Computed values

4H-SiC (P63mc), N on C's site next to Si on C's site, 4H polytype, charge 0, spin 1/2, on the hexagonal site of C and the quasi-cubic site of C, about Cs symmetry | DD-PBE0 on HSE06 geometries (remark: this charge is never the stable one) | total net spin on carbon atoms: 0.26 electrons | total net spin on nitrogen atoms: 0.06 electrons | total net spin on silicon atoms: 0.69 electrons
diamond (carbon), substitutional Hg atom, Q = 0, S = 1, pseudo-C2v symmetry | HSE06 | total net spin on carbon atoms: 1.72 electrons | total net spin on mercury atoms: 0.28 electrons